Simulation summary

* Ga2ZnO4 (Imma, No. 74), V_Ga (q = 0) (4-fold site), periodic cell with 28 atoms: HSE06 calculated widest gap in the density of states around EF 1.203 eV, calculated HOMO-LUMO gap 0.000 eV, net spin magnetic moment per cell 3 μB, largest on-site spin moment 0.567 μB
* Y2Sb (I4/mmm), Ge substituting for Sb, 1 in 10: HSE06 substitution energy E_sub 0.71 eV